Simulation summary

Task: estimate the r2SCAN-D4//ωB97X-D3(BJ) result for the gas-phase ligand exchange Sn(N(CH3)2)4 + Zn(C2H5)2 → Sn(N(CH3)2)3(C2H5) + Zn(N(CH3)2)(C2H5) (remark: not checked against measurements).
Answer: ΔH_rxn at 298 K -24.0 kJ/mol

Q: What does ωB97M-V//ωB97X-D3(BJ) give for the gas-phase protolysis WO(NH2)F3 + NH3 → WO(NH2)2F2 + HF (remark: this method missed its lab check on transition metals' reaction enthalpies)?
A: The ΔH_rxn at 298 K is 41.9 kJ/mol, the reaction Gibbs free energy (T = 100 °C, p = 1 bar) is 47.1 kJ/mol, the reaction Gibbs free energy (T = 200 °C, p = 1 bar) is 48.3 kJ/mol, the reaction Gibbs free energy (T = 300 °C, p = 1 bar) is 49.3 kJ/mol and the reaction Gibbs free energy (T = 400 °C, p = 1 bar) is 50.2 kJ/mol.

Q: What does PW6B95-D3(BJ)//ωB97X-D3(BJ) give for gas-phase abstraction from SiH₃N(CH₃)₂ by atomic bromine to form SiH₃N(CH₂)(CH₃) and HBr?
A: The ΔH_rxn at 298 K is 14.8 kJ/mol.

Q: What does optB88-vdW//PBE0-D3(BJ) give for the gas-phase reaction IrCl3 → IrCl2 + Cl (remark: not checked against measurements; spin-orbit coupling is treated only roughly)?
A: The enthalpy of reaction at 298 K is 278.2 kJ/mol.

Q: What does PW6B95-D3(BJ)//ωB97X-D3(BJ) give for the gas-phase reaction Mo(cyclo[CH2CHCHCHCHCHCH])(CO)2 + Si(OH)(CH3)(OSiH3)2 → MoH(cyclo[CH2CHCHCHCHCHCH])(OSi(CH3)(OSiH3)2)(CO)2 (second reactant: a molecular model of a silanol beside a methyl; surface modeled: a low-k organosilicate) (remark: not checked against measurements; the path may end in a higher isomer of the product)?
A: The ΔH_rxn at 298 K is -76.0 kJ/mol.

Q: What does PW6B95-D3(BJ)//ωB97X-D3(BJ) give for the homogeneous gas-phase protolytic reaction between SiBr₄ and PH₃ producing PH₂SiBr₃ and HBr?
A: The ΔH_rxn at 298 K is 53.6 kJ/mol.

Q: What does PW6B95-D3(BJ)//ωB97X-D3(BJ) give for CuI + SiH₂Cl₂ → Cu(SiHCl₂) + HI (silylation, gas phase) (remark: not checked against measurements)?
A: The ΔH_rxn at 298 K is 97.9 kJ/mol.

Task: estimate the CCSD(T)//ωB97X-D3(BJ) result for the homogeneous gas-phase protolytic reaction between SiH(CH₃)₂(OH) and H₂O producing SiH(CH₃)(OH)₂ and CH₄.
Answer: ΔH_rxn at 298 K -113.7 kJ/mol